DFT results

compound, case, theory, remark, "film thickness from the topmost atom of the uncoated substrate to the topmost atom of the monolayer, ignoring hydrogen [Å]"
(0001) face of bare cobalt, "ordered monolayer of the phosphonic acid C2H7O3P (R-PO(OH)2 → RPO3H* + ½ H2, R = ethyl), coverage 4.76 molecules nm⁻², 1 per surface cell", rev-vdW-DF2, this kind of calculation missed its lab check, 5.5
bare Cu(111), "ordered monolayer of the carboxylic acid C5H10O2 (R-COOH → RCOO* + ½ H2, R = butyl), 4.55 molecules per nm², 1 per cell", rev-vdW-DF2, this kind of calculation missed its lab check, 6.9